AlGa3In2As6 (space group #156) / hybrid DFT (HSE06) / calculated smallest direct gap: 0.879 eV